compound	space group	case	functional	remark	result
monoclinic Mg$_{2}$TaN$_{3}$	C2/m, #12	(10$\bar{1}$) facet	DFT-r2SCAN	on (10−1), next to N and Ta	dissociative adsorption barrier of gas-phase H$_{2}$ (r2SCAN) 0.4 eV; dissociation barrier of adsorbed H$_{2}$ (r2SCAN) 0.46 eV; energy of the H$_{2}$ dissociation transition state with the r2SCAN functional 0.40 eV; H$_{2}$ dissociated-state energy with the fragments next to each other (r2SCAN meta-GGA) -0.50 eV
cubic CaTh$_{3}$CN$_{3}$	Pm$\bar{3}$m, #221	(100) facet	DFT-r2SCAN	on the CaThN2 side of (100), next to Ca, N and Th	dissociative adsorption barrier of gas-phase H$_{2}$ (r2SCAN) 0.1 eV; dissociation barrier of adsorbed H$_{2}$ (r2SCAN) 0.18 eV; energy of the H$_{2}$ dissociation transition state with the r2SCAN functional 0.10 eV
Ni3ZnC	Pm-3m	(100) surface	DFT-r2SCAN	on the NiZn side of (100), with the saddle 0.45 eV below the gas	dissociative adsorption barrier of gas-phase H$_{2}$ (r2SCAN) 0 eV
orthorhombic YbNiInGa	Pnma, #62	(001) facet	DFT-r2SCAN	on (001), next to Ga and Yb	dissociative adsorption barrier of gas-phase H$_{2}$ (r2SCAN) 0.05 eV; dissociation barrier of adsorbed H$_{2}$ (r2SCAN) 0.17 eV; energy of the H$_{2}$ dissociation transition state with the r2SCAN functional 0.05 eV
monoclinic Na$_{3}$Sr$_{2}$TaO$_{6}$	C2/m, #12	(131) facet	DFT-r2SCAN	on (131), with the saddle 0.08 eV below the gas	dissociative adsorption barrier of gas-phase H$_{2}$ (r2SCAN) 0 eV
rhombohedral Sc$_{2}$GeSe	R$\bar{3}$m, #166	(10$\bar{1}$4) facet	DFT-r2SCAN	on (10−14), next to Ge and Sc	dissociative adsorption barrier of gas-phase H$_{2}$ (r2SCAN) 0.64 eV; dissociation barrier of adsorbed H$_{2}$ (r2SCAN) 0.82 eV; energy of the H$_{2}$ dissociation transition state with the r2SCAN functional 0.64 eV; H$_{2}$ dissociated-state energy with the fragments next to each other (r2SCAN meta-GGA) 0.62 eV
rhombohedral Ru$_{4}$Pt$_{3}$	R$\bar{3}$m, #166	(0001) facet	DFT-r2SCAN	on (0001), next to Pt	dissociative adsorption barrier of gas-phase H$_{2}$ (r2SCAN) 0.17 eV; energy of the H$_{2}$ dissociation transition state with the r2SCAN functional 0.17 eV; H$_{2}$ dissociated-state energy with the fragments next to each other (r2SCAN meta-GGA) -0.27 eV
Mg4Pd3Sb4	P-43m	(110) surface	DFT-r2SCAN	on the Mg2PdSb2 side of (110), nearest to Pd	dissociative adsorption barrier of gas-phase H$_{2}$ (r2SCAN) 0.28 eV; dissociation barrier of adsorbed H$_{2}$ (r2SCAN) 0.36 eV; energy of the H$_{2}$ dissociation transition state with the r2SCAN functional 0.28 eV; H$_{2}$ dissociated-state energy with the fragments next to each other (r2SCAN meta-GGA) 0.10 eV
majindeite (Mg$_{2}$Mo$_{3}$O$_{8}$)	-	(10$\bar{1}$0) facet	DFT-r2SCAN	on (10−10), next to Mo and O	dissociative adsorption barrier of gas-phase H$_{2}$ (r2SCAN) 0.29 eV; dissociation barrier of adsorbed H$_{2}$ (r2SCAN) 0.52 eV; energy of the H$_{2}$ dissociation transition state with the r2SCAN functional 0.29 eV; H$_{2}$ dissociated-state energy with the fragments next to each other (r2SCAN meta-GGA) -1.11 eV
cubic SnGe$_{7}$	P$\bar{4}$3m, #215	(100) facet	DFT-r2SCAN	on the Ge side of (100), next to Ge	dissociative adsorption barrier of gas-phase H$_{2}$ (r2SCAN) 0.56 eV; H$_{2}$ dissociated-state energy with the fragments next to each other (r2SCAN meta-GGA) -1.19 eV; energy of the H$_{2}$ dissociation transition state with the r2SCAN functional 0.56 eV
RbRa27In24OSe19	Cm	(001) surface	DFT-r2SCAN	on the Ra2Se side of (001), nearest to O and Ra	dissociative adsorption barrier of gas-phase H$_{2}$ (r2SCAN) 0.05 eV; dissociation barrier of adsorbed H$_{2}$ (r2SCAN) 0.14 eV; energy of the H$_{2}$ dissociation transition state with the r2SCAN functional 0.05 eV
triclinic Mn$_{2}$Cr$_{5}$SbO$_{12}$	P$\bar{1}$, #2	(10$\bar{2}$) facet	DFT-r2SCAN	on (10−2), next to Mn and O	dissociative adsorption barrier of gas-phase H$_{2}$ (r2SCAN) 0.58 eV; H$_{2}$ dissociated-state energy with the fragments next to each other (r2SCAN meta-GGA) 0.22 eV
orthorhombic Dy$_{2}$Mg$_{2}$NiCuBi$_{4}$	Pmm2, #25	(001) facet	DFT-r2SCAN	on the MgBi side of (001), next to Bi and Mg	dissociative adsorption barrier of gas-phase H$_{2}$ (r2SCAN) 1.53 eV; H$_{2}$ dissociated-state energy with the fragments next to each other (r2SCAN meta-GGA) 1.27 eV; energy of the H$_{2}$ dissociation transition state with the r2SCAN functional 1.53 eV
Cu2HgSnSe2S2	C2	(100) surface	DFT-r2SCAN	on (100), next to Cu and S	dissociative adsorption barrier of gas-phase H$_{2}$ (r2SCAN) 1.53 eV; H$_{2}$ dissociated-state energy with the fragments next to each other (r2SCAN meta-GGA) 1.44 eV; energy of the H$_{2}$ dissociation transition state with the r2SCAN functional 1.53 eV
Ni₂GaAlSi	#156	(011̄1) surface	DFT-r2SCAN	on the Al side of (01−11), next to Ni	dissociative adsorption barrier of gas-phase H$_{2}$ (r2SCAN) 0.09 eV; dissociation barrier of adsorbed H$_{2}$ (r2SCAN) 0.22 eV; energy of the H$_{2}$ dissociation transition state with the r2SCAN functional 0.09 eV
Heusler Cu$_{2}$TiIn	Fm$\bar{3}$m, #225	(110) facet	DFT-r2SCAN	on (110), with the saddle 0.13 eV below the gas	dissociative adsorption barrier of gas-phase H$_{2}$ (r2SCAN) 0 eV
triclinic W$_{2}$MoTe$_{4}$	P$\bar{1}$, #2	(001) facet	DFT-r2SCAN	on (001), next to Mo and Te	dissociative adsorption barrier of gas-phase H$_{2}$ (r2SCAN) 1.35 eV; dissociation barrier of adsorbed H$_{2}$ (r2SCAN) 1.84 eV; energy of the H$_{2}$ dissociation transition state with the r2SCAN functional 1.35 eV
tetragonal LaCoGe$_{3}$	I4mm, #107	(100) facet	DFT-r2SCAN	on (100), nearest to Co	dissociative adsorption barrier of gas-phase H$_{2}$ (r2SCAN) 0.09 eV
spinel MnRh$_{2}$O$_{4}$	-	(111) facet	the study of a molecule's splitting in DFT (r²SCAN, on a path from the gas that only a learned potential relaxed)	on (111)	dissociative adsorption barrier of gas-phase H$_{2}$ (r2SCAN) 0 eV
double perovskite Sr$_{2}$NdTaO$_{6}$	-	(100) facet	DFT-r2SCAN	on (100), with the saddle 0.08 eV below the gas	dissociative adsorption barrier of gas-phase H$_{2}$ (r2SCAN) 0 eV
cubic Li$_{2}$PdSn	F$\bar{4}$3m, #216	(111) facet	DFT-r2SCAN	on the second side of (111), nearest to Pd	dissociative adsorption barrier of gas-phase H$_{2}$ (r2SCAN) 0.12 eV
Ra2MnO3	Pnma	(210) surface	DFT-r2SCAN	on (210), with the saddle 0.03 eV below the gas	dissociative adsorption barrier of gas-phase H$_{2}$ (r2SCAN) 0 eV
hexagonal In$_{2}$Nb$_{6}$P$_{3}$S$_{6}$	P$\bar{6}$2m, #189	(0001) facet	DFT-r2SCAN	on (0001), next to In and S	dissociative adsorption barrier of gas-phase H$_{2}$ (r2SCAN) 1.91 eV; energy of the H$_{2}$ dissociation transition state with the r2SCAN functional 1.91 eV
MgZn2O3	Cc	(010) surface	DFT-r2SCAN	on (010), nearest to O and Zn	dissociative adsorption barrier of gas-phase H$_{2}$ (r2SCAN) 0.04 eV; dissociation barrier of adsorbed H$_{2}$ (r2SCAN) 0.26 eV; energy of the H$_{2}$ dissociation transition state with the r2SCAN functional 0.04 eV
hexagonal Ni$_{5}$Ge$_{2}$Bi	P6$_{3}$/mmc, #194	(0001) facet	DFT-r2SCAN	on the Ni side of (0001), next to Ni	dissociative adsorption barrier of gas-phase H$_{2}$ (r2SCAN) 0.58 eV; dissociation barrier of adsorbed H$_{2}$ (r2SCAN) 1.22 eV; energy of the H$_{2}$ dissociation transition state with the r2SCAN functional 0.58 eV; H$_{2}$ dissociated-state energy with the fragments next to each other (r2SCAN meta-GGA) -0.07 eV
half-Heusler YPdSb	-	(100) facet	DFT-r2SCAN	on (100), with the saddle 0.03 eV below the gas	dissociative adsorption barrier of gas-phase H$_{2}$ (r2SCAN) 0 eV
tetragonal Pt$_{2}$CuIn	P4/mmm, #123	(111) facet	DFT-r2SCAN	on (111), nearest to Pt	dissociative adsorption barrier of gas-phase H$_{2}$ (r2SCAN) 0.09 eV; energy of the H$_{2}$ dissociation transition state with the r2SCAN functional 0.09 eV; H$_{2}$ dissociated-state energy with the fragments next to each other (r2SCAN meta-GGA) -0.82 eV
cubic Ga$_{17}$As$_{15}$	I$\bar{4}$3m, #217	(110) facet	DFT-r2SCAN	on the Ga5As3 side of (110), next to As and Ga	dissociative adsorption barrier of gas-phase H$_{2}$ (r2SCAN) 0.56 eV; dissociation barrier of adsorbed H$_{2}$ (r2SCAN) 0.64 eV; energy of the H$_{2}$ dissociation transition state with the r2SCAN functional 0.56 eV; H$_{2}$ dissociated-state energy with the fragments next to each other (r2SCAN meta-GGA) 0.05 eV
BaZnO2	P3121	(01-12) surface	DFT-r2SCAN	on (01−12), next to Ba and O	dissociative adsorption barrier of gas-phase H$_{2}$ (r2SCAN) 0.17 eV; dissociation barrier of adsorbed H$_{2}$ (r2SCAN) 0.29 eV; energy of the H$_{2}$ dissociation transition state with the r2SCAN functional 0.17 eV
cubic La$_{3}$AlBr$_{3}$	Pm$\bar{3}$m, #221	(100) facet	the study of a molecule's splitting in DFT (r²SCAN, on a path from the gas that only a learned potential relaxed)	on the La2AlBr side of (100)	dissociative adsorption barrier of gas-phase H$_{2}$ (r2SCAN) 0 eV
rhombohedral Ga$_{4}$Ti$_{7}$O$_{16}$	R$\bar{3}$m, #166	(0001) facet	DFT-r2SCAN	on the second side of (0001), next to Ga	dissociative adsorption barrier of gas-phase H$_{2}$ (r2SCAN) 0.78 eV; H$_{2}$ dissociated-state energy with the fragments next to each other (r2SCAN meta-GGA) -0.31 eV; energy of the H$_{2}$ dissociation transition state with the r2SCAN functional 0.78 eV
C49 hafnium digermanide	-	(021) facet	DFT-r2SCAN	on (021), next to Ge and Hf	dissociative adsorption barrier of gas-phase H$_{2}$ (r2SCAN) 0.32 eV; dissociation barrier of adsorbed H$_{2}$ (r2SCAN) 0.42 eV; energy of the H$_{2}$ dissociation transition state with the r2SCAN functional 0.32 eV; H$_{2}$ dissociated-state energy with the fragments next to each other (r2SCAN meta-GGA) -0.11 eV